First-principles data

Q: What does GGA-PBEsol give for randomly distributed substitutional Ir on Rh sites in rhodium metal in #225 (c = 5.8/100 per lattice site)?
A: The typical nearest-neighbour Ir–Ir separation is 3.42 angstrom, the typical d_NN(Ir→Rh) is 2.66 angstrom and the typical nearest-neighbour Rh–Rh separation is 2.67 angstrom.

Q: What does GGA-PBEsol give for randomly distributed substitutional Ir on Ni sites in nickel monosilicide in #62 (defect-to-lattice-site ratio 12.0:100, corresponding to 24% of the nickel positions)?
A: The typical nearest-neighbour Ir–Ir separation is 2.85 angstrom, the typical d_NN(Ir→Ni) is 2.71 angstrom, the typical d_NN(Ir→Si) is 2.35 angstrom, the typical nearest-neighbour Ni–Ni separation is 2.67 angstrom, the typical d_NN(Ni→Si) is 2.28 angstrom and the typical nearest-neighbour Si–Si separation is 2.63 angstrom.